Computed values

InScN$_{2}$ in P4/mmm by GGA-PBEsol → formation energy from the elements -0.88 eV/atom
NbHfSe$_{4}$ in P2/m by r²SCAN (remark: doubtful: it includes the strain energy of another functional's geometry) → formation energy from the elements -1.18 eV/atom